Simulation summary

La3Mg3In8 (Immm) by DFT (r2SCAN) => Drude plasma frequency 2.96 eV, rms electron group velocity at EF 5.01 ×10⁵ m/s, electrical resistivity times electron MFP 30.2 ×10⁻¹⁶ Ω m², ωp,min 2.44 eV, Drude plasma energy (maximum over directions) 3.41 eV, best-axis ρλ 23.8 ×10⁻¹⁶ Ω m²
monoclinic TaNb3Mo (Cm) by DFT (r2SCAN) => Drude plasma frequency 6.43 eV, rms electron group velocity at EF 5.13 ×10⁵ m/s, electrical resistivity times electron MFP 6.77 ×10⁻¹⁶ Ω m², ωp,min 5.86 eV, Drude plasma energy (maximum over directions) 6.98 eV, best-axis ρλ 6.04 ×10⁻¹⁶ Ω m²
monoclinic Sc8MnZn2 (C2/m) by DFT (r2SCAN) => Drude plasma frequency 1.21 eV, rms electron group velocity at EF 1.38 ×10⁵ m/s, electrical resistivity times electron MFP 48.8 ×10⁻¹⁶ Ω m², ωp,min 1.06 eV, Drude plasma energy (maximum over directions) 1.33 eV, best-axis ρλ 40.0 ×10⁻¹⁶ Ω m²
Y2Sc5Ir3 (Cmc21) by DFT (r2SCAN) => Drude plasma frequency 1.86 eV, rms electron group velocity at EF 1.64 ×10⁵ m/s, electrical resistivity times electron MFP 24.9 ×10⁻¹⁶ Ω m², ωp,min 1.05 eV, Drude plasma energy (maximum over directions) 2.63 eV, best-axis ρλ 13.2 ×10⁻¹⁶ Ω m²
cubic NiGaSn (F-43m) by DFT (r2SCAN) => Drude plasma frequency 7.42 eV, rms electron group velocity at EF 10.8 ×10⁵ m/s, electrical resistivity times electron MFP 9.81 ×10⁻¹⁶ Ω m²
orthorhombic SrSn2Te4 (Cmcm) by r2SCAN+rVV10 => Drude plasma frequency 0.57 eV, rms electron group velocity at EF 2.78 ×10⁵ m/s, electrical resistivity times electron MFP 472 ×10⁻¹⁶ Ω m², ωp,min 0.36 eV, Drude plasma energy (maximum over directions) 0.83 eV, best-axis ρλ 240 ×10⁻¹⁶ Ω m²
hexagonal CePdAl (P-62m) by DFT (r2SCAN) => Drude plasma frequency 2.59 eV, rms electron group velocity at EF 2.08 ×10⁵ m/s, electrical resistivity times electron MFP 19.9 ×10⁻¹⁶ Ω m², ωp,min 2.17 eV, Drude plasma energy (maximum over directions) 3.28 eV, best-axis ρλ 12.4 ×10⁻¹⁶ Ω m²
hexagonal La6PtSn2 (P-62m) by DFT (r2SCAN) => Drude plasma frequency 1.42 eV, rms electron group velocity at EF 1.65 ×10⁵ m/s, electrical resistivity times electron MFP 44.3 ×10⁻¹⁶ Ω m², ωp,min 1.19 eV, Drude plasma energy (maximum over directions) 1.79 eV, best-axis ρλ 29.4 ×10⁻¹⁶ Ω m²
orthorhombic EuCd2 (Imma) by DFT (r2SCAN) => Drude plasma frequency 2.67 eV, rms electron group velocity at EF 3.17 ×10⁵ m/s, electrical resistivity times electron MFP 25.4 ×10⁻¹⁶ Ω m², ωp,min 2.42 eV, Drude plasma energy (maximum over directions) 2.99 eV, best-axis ρλ 22.6 ×10⁻¹⁶ Ω m²
RhGaGe (F-43m) by DFT (r2SCAN) => Drude plasma frequency 7.43 eV, rms electron group velocity at EF 8.00 ×10⁵ m/s, electrical resistivity times electron MFP 7.46 ×10⁻¹⁶ Ω m²
Ca2BiF2 (I4/mmm) by DFT (r2SCAN) => Drude plasma frequency 4.88 eV, rms electron group velocity at EF 12.4 ×10⁵ m/s, electrical resistivity times electron MFP 25.6 ×10⁻¹⁶ Ω m², ωp,min 0.11 eV, Drude plasma energy (maximum over directions) 5.98 eV, best-axis ρλ 17.1 ×10⁻¹⁶ Ω m²
tetragonal La3YGa4 (P4/mmm) by DFT (r2SCAN) => Drude plasma frequency 3.37 eV, rms electron group velocity at EF 5.28 ×10⁵ m/s, electrical resistivity times electron MFP 26.8 ×10⁻¹⁶ Ω m², ωp,min 2.63 eV, Drude plasma energy (maximum over directions) 3.69 eV, best-axis ρλ 22.6 ×10⁻¹⁶ Ω m²